We ran DFT (PBEsol) on a SrTiO3–CaHfO3 perovskite superlattice with (111) orientation (alternating 1 and 1 cation planes, zero stress) (remark: not checked against measurements) and found that its excess energy over a mechanical mixture of 0.5 perovskite SrTiO3 and 0.5 perovskite CaHfO3 is 122.0 meV per formula unit.